Al-doped, O-deficient tetragonal ZrO2 (P42/nmc) with Al on 12.5% of cation sites and compensating vacancies on 3.12% of O sites, polar-phase (111) in-plane lattice, ε∥ = -2%, this phase in its lowest-energy epitaxial orientation, single quasirandom Zr28Al4O62 supercell by DFT (PBEsol) (remark: the same calculation in r2SCAN+rVV10 missed its lab check; the tetragonal cell is distorted, and is tetragonal only on average) => energy relative to the antipolar Pbca film -73.7 meV per formula unit